Computed values

hafnium orthosilicate (HfSiO4) (space group I4_1/amd), Al_Si-P_Si, charge -1, spin 1/2, about C1 symmetry, nucleus: O with 1 P at 1.60 Å and 2 Hf at 2.20 to 2.33 Å, 1.6 Å from the atom with the most spin | r2SCAN on HSE06 geometries (remark: this charge is never the stable one; in a test radical the isotropic part was over 25% off the all-electron value) | isotropic hyperfine interaction with the oxygen-17 nucleus: -24.1 MHz | ¹⁷O dipolar hyperfine coupling T (A∥ = a_iso + 2T): -4.38 MHz
F elimination from adsorbed SiF2N(CH3)2 to adsorbed SiFN(CH3)2 on Si-terminated ZrSi2(021) (lattice axes c < a < b) | RPBE//rev-vdW-DF2 | activation energy from the adsorbed reactant: 1.30 eV